Simulation summary

At the r2SCAN+U level, monoclinic manganese tungstate (P2₁/c) shows a calculated bandgap of 0.4 eV. At the HSE06 level, double perovskite Ba₂DyOsO₆ (remark: 4f levels left out) shows a calculated bandgap of 1.9 eV. At the HSE06 level, Na2Ag2CdCl6 (C2/m) shows a calculated bandgap of 3.8 eV. According to r²SCAN, monoclinic NiRh₂Zn intermetallic (Cm) has a calculated bandgap of 0.0 eV.